| Formula | Symmetry | Theory | Remark | ΔEf [eV per atom] |
|---|---|---|---|---|
| CsNa2InCl6 | R3 | GGA-PBEsol | - | -1.62 |
| MgLa₂GeO₆ | C2/m | MACE-MPA-0 (machine-learned potential) | - | -3.00 |
| NaLiCu₂Br₄ | I222 | MS2 | doubtful: it includes the strain energy of another functional's geometry | -0.90 |
| Y₂CuAu | Fm3̄m | HSE | - | -0.59 |